When CaAu3Ge2 (C2/m) is calculated with r²SCAN, the states at the Fermi level per eV per atom of its element (Ca 3d) is 0.26, the states at the Fermi level per eV per atom of its element (Au 5d) is 0.10, the states at the Fermi level per eV per atom of its element (Ge 4s) is 0.061 and the states at the Fermi level per eV per atom of its element (Ge 4p) is 0.43.

When MnRhAl2 (P4/mmm) is calculated with r²SCAN, the mean Bader charge (Mn) is -0.68 e, the mean Bader charge (Rh) is -2.32 e and the mean Bader charge (Al) is 1.50 e.

We ran r²SCAN on BaRh2IrGa4 (R-3m) and found that its plasma frequency is 3.95 eV, its rms Fermi velocity is 5.23 ×10⁵ m/s, its resistivity times mean free path is 18.2 ×10⁻¹⁶ Ω m², its lowest plasma frequency is 1.46 eV, its highest plasma frequency is 4.73 eV and its resistivity times mean free path along best axis is 12.9 ×10⁻¹⁶ Ω m².

When Ca2Rh4InSn3 (P-4m2) is calculated with r²SCAN, the unscreened plasma energy of free electrons is 3.89 eV, the least unscreened plasma energy over polarisations is 3.45 eV, the lowest plasmon is 12.26 eV, the plasmonic quality −ε1/ε2 at 633 nm is 0.56, the sunlight absorbed by an opaque piece is 37 % and the daylight through a 10 nm film is 35 %.

We ran HSE on K3Ca2PaS6 (C2/m) and found that its computed band gap is 3.56 eV.

We ran r²SCAN on Na3HF2 (Immm) and found that its nearest neighbours (Na–F) is 2.30 Å and its nearest neighbours (Na–H) is 2.32 Å.

We ran r2SCAN+U on Tl3CuZn2F9 (C2/m) and found that its net magnetic moment is 0.00 μB per atom.

When CuMo2SbO8 (C2/c) is calculated with r²SCAN, the electrons per atom (filled shells, Cu 3d) is 9.5, the band centre from the valence band top (filled shells, Cu 3d) is -1.02 eV, the electrons per atom (filled shells, Mo 4d) is 3.4, the band centre from the valence band top (filled shells, Mo 4d) is -6.02 eV, the electrons per atom (filled shells, Sb 5s) is 1.6 and the band centre from the valence band top (filled shells, Sb 5s) is -7.14 eV.

We ran r2SCAN+rVV10 on C10H12S4 (P-1) and found that its hole mass (at 20° from the normal to the bc plane) is 1.0 m_e, its hole mass (at 20° from [1−10]) is 1.5 m_e and its hole mass (at 7° from c) is 7.9 m_e.

When Nd2Ru3Ge5 (Ibam) is calculated with r²SCAN, the colour CIELAB (L*) is 73, the colour CIELAB (a*) is -1, the colour CIELAB (b*) is 3 and the colour CIELAB (C*) is 4.

We ran r²SCAN on Mg3HfRh4 (P4/mmm) and found that its field gradient Vzz (Hf) is 0.58 ×10²¹ V/m², its field gradient's asymmetry (Hf) is 0.00, its quadrupole coupling size (Hf) is 47.5 MHz, its highest NQR line (Hf) is 10.2 MHz, its field gradient Vzz (Rh) is -3.29 ×10²¹ V/m² and its field gradient's asymmetry (Rh) is 0.84.

When Nb2Ni2In (P4/mbm) is calculated with r²SCAN, the absorption of a small sphere in water (400 to 700 nm) is 11 μm²/μm³ and the absorption of a small sphere in water (700 to 1350 nm) is 3.8 μm²/μm³.

When LaNiB3O7 (Cmme) is calculated with r2SCAN+U, the electron density of states mass is 9.2 m_e, the effective density of conduction states at 300 K is 7e+20 per cm³, the distance to the next conduction band of its spin is 0.00 eV, the hole mass is 13 m_e, the hole density of states mass is 12 m_e and the effective density of valence states at 300 K is 1e+21 per cm³.

When Mn2F7 (P-1) is calculated with r2SCAN+U+rVV10, the gap slope with pressure is -20.9 meV/GPa, the computed gap slope with log volume is 0.42 eV, the computed least direct gap slope with log volume is 0.28 eV, the log moment slope with log volume is 0.03 and the hydrostatic bulk modulus is 20.0 GPa.

We ran r²SCAN on Ba2BiV3O11 (P21/c) and found that its formation energy is -2.73 eV per atom.

When Na4InNp3N8 (C2/m) is calculated with r²SCAN, the volume is 14.3 Å³ per atom.